1. MgTiPt2Sb2 in I-42d: DFT (r2SCAN) electron density-of-states effective mass 2.8 m0, N_c at room temperature 1.2e+20 per cm³, spacing of the two lowest CBs 0.00 eV, effective mass of a hole (m*_h) 0.80 m0, m_h* (DOS) 1.0 m0, valence-band effective DOS at room temperature 2.6e+19 per cm³
2. RbAcCr2O8 in P-3m1: DFT (r2SCAN) electron density-of-states effective mass 5.1 m0, N_c at room temperature 2.9e+20 per cm³, spacing of the two lowest CBs 0.00 eV, effective mass of a hole (m*_h) 4.5 m0, m_h* (DOS) 16 m0, valence-band effective DOS at room temperature 1.6e+21 per cm³
3. Tl3La2ScS6 in C2/m: r2SCAN+rVV10 electron density-of-states effective mass 1.5 m0, N_c at room temperature 4.6e+19 per cm³, spacing of the two lowest CBs 0.22 eV, effective mass of a hole (m*_h) 0.41 m0, m_h* (DOS) 0.44 m0, valence-band effective DOS at room temperature 7.3e+18 per cm³
4. K2BaCeO4 in P2/m: DFT (r2SCAN) electron density-of-states effective mass 21 m0, N_c at room temperature 2.3e+21 per cm³, spacing of the two lowest CBs 0.01 eV, effective mass of a hole (m*_h) 3.4 m0, m_h* (DOS) 6.2 m0, valence-band effective DOS at room temperature 3.8e+20 per cm³
5. BaCu2SnSeS3 in P1: r2SCAN+rVV10 electron density-of-states effective mass 0.31 m0, N_c at room temperature 4.3e+18 per cm³, spacing of the two lowest CBs 0.91 eV, effective mass of a hole (m*_h) 1.2 m0, m_h* (DOS) 1.9 m0, valence-band effective DOS at room temperature 6.8e+19 per cm³
6. C10H24Cl2GeP2 in C2/c: r2SCAN+rVV10 electron density-of-states effective mass 2.9 m0, N_c at room temperature 1.2e+20 per cm³, spacing of the two lowest CBs 0.02 eV, effective mass of a hole (m*_h) 27 m0, m_h* (DOS) 14 m0, valence-band effective DOS at room temperature 1.3e+21 per cm³
7. C14H14O2S2 in C2/c: r2SCAN+rVV10 electron density-of-states effective mass 14 m0, N_c at room temperature 1.3e+21 per cm³, spacing of the two lowest CBs 0.00 eV, effective mass of a hole (m*_h) 4.0 m0, m_h* (DOS) 4.4 m0, valence-band effective DOS at room temperature 2.3e+20 per cm³
8. K2CaMnBr6 in R-3: r2SCAN+U+rVV10 electron density-of-states effective mass 5.4 m0, N_c at room temperature 3.1e+20 per cm³, spacing of the two lowest conduction bands in the spin channel of the CBM 0.02 eV, effective mass of a hole (m*_h) 13 m0, m_h* (DOS) 15 m0, valence-band effective DOS at room temperature 1.4e+21 per cm³
9. SrZnCo2F8 in P2/m: r2SCAN+U electron density-of-states effective mass 13 m0, N_c at room temperature 1.2e+21 per cm³, spacing of the two lowest conduction bands in the spin channel of the CBM 0.00 eV, effective mass of a hole (m*_h) 37 m0, m_h* (DOS) 16 m0, valence-band effective DOS at room temperature 1.6e+21 per cm³
10. CoTiF6 in R-3: r2SCAN+U electron density-of-states effective mass 34 m0, N_c at room temperature 4.9e+21 per cm³, spacing of the two lowest conduction bands in the spin channel of the CBM 0.00 eV, effective mass of a hole (m*_h) 37 m0, m_h* (DOS) 28 m0, valence-band effective DOS at room temperature 3.6e+21 per cm³
11. PmH2Br in P-3m1: r2SCAN+rVV10 electron density-of-states effective mass 2.0 m0, N_c at room temperature 7.3e+19 per cm³, spacing of the two lowest CBs 0.40 eV, effective mass of a hole (m*_h) 0.28 m0, m_h* (DOS) 0.71 m0, valence-band effective DOS at room temperature 1.5e+19 per cm³
12. Na2MgMnF6 in P21/c: r2SCAN+U electron density-of-states effective mass 0.34 m0, N_c at room temperature 5e+18 per cm³, spacing of the two lowest conduction bands in the spin channel of the CBM 2.40 eV, opposite-spin CB edge relative to the overall CB minimum 0.46 eV, effective mass of a hole (m*_h) 30 m0, m_h* (DOS) 16 m0
13. CdPa2NpO8 in I-4m2: DFT (r2SCAN) electron density-of-states effective mass 7.2 m0, N_c at room temperature 4.9e+20 per cm³, spacing of the two lowest conduction bands in the spin channel of the CBM 0.04 eV, effective mass of a hole (m*_h) 19 m0, m_h* (DOS) 14 m0, valence-band effective DOS at room temperature 1.3e+21 per cm³
14. AgPd(SO4)2 in P-1: DFT (r2SCAN) electron density-of-states effective mass 13 m0, N_c at room temperature 1.2e+21 per cm³, spacing of the two lowest conduction bands in the spin channel of the CBM 0.12 eV, effective mass of a hole (m*_h) 2.6 m0, m_h* (DOS) 2.5 m0, valence-band effective DOS at room temperature 9.9e+19 per cm³
15. Mg3Hf2ZrN6 in C2/m: DFT (r2SCAN) electron density-of-states effective mass 0.99 m0, N_c at room temperature 2.5e+19 per cm³, spacing of the two lowest CBs 1.44 eV, effective mass of a hole (m*_h) 0.85 m0, m_h* (DOS) 1.9 m0, valence-band effective DOS at room temperature 6.5e+19 per cm³
16. Pu(OH)2Cl in P21/m: DFT (r2SCAN) electron density-of-states effective mass 6.4 m0, N_c at room temperature 4.1e+20 per cm³, spacing of the two lowest conduction bands in the spin channel of the CBM 0.10 eV, m_h* (DOS) 26 m0, valence-band effective DOS at room temperature 3.3e+21 per cm³, energy offset ΔE to the next same-spin valence band 0.00 eV
17. SrCaMnTiO6 in Pma2: r2SCAN+U electron density-of-states effective mass 1.2 m0, N_c at room temperature 3.4e+19 per cm³, spacing of the two lowest conduction bands in the spin channel of the CBM 0.00 eV, effective mass of a hole (m*_h) 1.7 m0, m_h* (DOS) 3.1 m0, valence-band effective DOS at room temperature 1.4e+20 per cm³
18. Na2NbBr6 in R-3: r2SCAN+rVV10 electron density-of-states effective mass 3.7 m0, N_c at room temperature 1.8e+20 per cm³, spacing of the two lowest conduction bands in the spin channel of the CBM 0.00 eV, opposite-spin CB edge relative to the overall CB minimum 0.50 eV, effective mass of a hole (m*_h) 4.1 m0, m_h* (DOS) 6.0 m0
19. RaPb5S6 in C2/m: r2SCAN+rVV10 electron density-of-states effective mass 0.26 m0, N_c at room temperature 3.4e+18 per cm³, spacing of the two lowest CBs 0.56 eV, effective mass of a hole (m*_h) 0.46 m0, m_h* (DOS) 0.76 m0, valence-band effective DOS at room temperature 1.7e+19 per cm³
20. CaLa2CrO6 in P-1: r2SCAN+U electron density-of-states effective mass 3.3 m0, N_c at room temperature 1.5e+20 per cm³, spacing of the two lowest conduction bands in the spin channel of the CBM 1.44 eV, effective mass of a hole (m*_h) 11 m0, m_h* (DOS) 12 m0, valence-band effective DOS at room temperature 1.1e+21 per cm³
21. KTl2SbBr6 in R3: r2SCAN+rVV10 electron density-of-states effective mass 1.5 m0, N_c at room temperature 4.8e+19 per cm³, spacing of the two lowest CBs 0.42 eV, effective mass of a hole (m*_h) 4.9 m0, m_h* (DOS) 4.5 m0, valence-band effective DOS at room temperature 2.4e+20 per cm³
22. TlBaPS4 in P21/m: r2SCAN+rVV10 electron density-of-states effective mass 0.63 m0, N_c at room temperature 1.3e+19 per cm³, spacing of the two lowest CBs 0.79 eV, effective mass of a hole (m*_h) 1.1 m0, m_h* (DOS) 2.6 m0, valence-band effective DOS at room temperature 1e+20 per cm³
23. Ac2AgSbO6 in C2/m: DFT (r2SCAN) electron density-of-states effective mass 0.37 m0, N_c at room temperature 5.6e+18 per cm³, spacing of the two lowest CBs 2.07 eV, effective mass of a hole (m*_h) 1.4 m0, m_h* (DOS) 3.2 m0, valence-band effective DOS at room temperature 1.4e+20 per cm³
24. NaBa2Fe2N3 in C2/c: DFT (r2SCAN) electron density-of-states effective mass 4.3 m0, N_c at room temperature 2.3e+20 per cm³, spacing of the two lowest conduction bands in the spin channel of the CBM 0.00 eV, effective mass of a hole (m*_h) 1.2 m0, m_h* (DOS) 4.4 m0, valence-band effective DOS at room temperature 2.3e+20 per cm³
25. Na3Mn2Se4 in C2/c: r2SCAN+rVV10 electron density-of-states effective mass 4.7 m0, N_c at room temperature 2.6e+20 per cm³, spacing of the two lowest conduction bands in the spin channel of the CBM 0.02 eV, effective mass of a hole (m*_h) 8.8 m0, m_h* (DOS) 9.3 m0, valence-band effective DOS at room temperature 7.1e+20 per cm³
26. Tl3PrSm2Se6 in C2/m: r2SCAN+rVV10 electron density-of-states effective mass 2.5 m0, N_c at room temperature 9.7e+19 per cm³, spacing of the two lowest CBs 0.21 eV, effective mass of a hole (m*_h) 0.28 m0, m_h* (DOS) 0.29 m0, valence-band effective DOS at room temperature 4e+18 per cm³
27. SrFeF5 in P21/c: r2SCAN+U electron density-of-states effective mass 37 m0, N_c at room temperature 5.7e+21 per cm³, spacing of the two lowest conduction bands in the spin channel of the CBM 0.00 eV, m_h* (DOS) 22 m0, valence-band effective DOS at room temperature 2.5e+21 per cm³, energy offset ΔE to the next same-spin valence band 0.00 eV
28. CuTiF6 in P-1: DFT (r2SCAN) electron density-of-states effective mass 18 m0, N_c at room temperature 1.9e+21 per cm³, spacing of the two lowest conduction bands in the spin channel of the CBM 1.44 eV, effective mass of a hole (m*_h) 19 m0, m_h* (DOS) 13 m0, valence-band effective DOS at room temperature 1.2e+21 per cm³
29. Li7H5O in Cmcm: DFT (r2SCAN) electron density-of-states effective mass 1.5 m0, N_c at room temperature 4.7e+19 per cm³, spacing of the two lowest CBs 0.72 eV, effective mass of a hole (m*_h) 1.8 m0, m_h* (DOS) 9.9 m0, valence-band effective DOS at room temperature 7.8e+20 per cm³
30. Li3CmTe3 in R-3: r2SCAN+rVV10 electron density-of-states effective mass 19 m0, N_c at room temperature 2.1e+21 per cm³, spacing of the two lowest conduction bands in the spin channel of the CBM 0.01 eV, effective mass of a hole (m*_h) 0.69 m0, m_h* (DOS) 0.95 m0, valence-band effective DOS at room temperature 2.3e+19 per cm³
31. C16H20N8O8Zn in P-1: r2SCAN+rVV10 electron density-of-states effective mass 6.2 m0, N_c at room temperature 3.8e+20 per cm³, spacing of the two lowest CBs 0.01 eV, effective mass of a hole (m*_h) 3.5 m0, m_h* (DOS) 4.0 m0, valence-band effective DOS at room temperature 2e+20 per cm³
32. CsPbBr2Cl in Cmcm: r2SCAN+rVV10 electron density-of-states effective mass 1.6 m0, N_c at room temperature 4.9e+19 per cm³, spacing of the two lowest CBs 0.00 eV, effective mass of a hole (m*_h) 0.92 m0, m_h* (DOS) 1.4 m0, valence-band effective DOS at room temperature 4.3e+19 per cm³